Task: estimate the r²SCAN result for AgO₅SSc [C2/c].
Answer: average distance from the Sc site to its 2 nearest neighbors 1.973 Å